Simulation summary

| Formula | Space group | Theory | High-frequency dielectric constant | Refractive index | Birefringence magnitude | sub-bandgap reflectance | Electronic polarizability [Å³ per formula unit] |
|---|---|---|---|---|---|---|---|
| C6H4Cu2N4S2 | P21/c | DFT-HSE06 | 3.57 | 1.89 | 0.400 | 0.095 | 25.3 |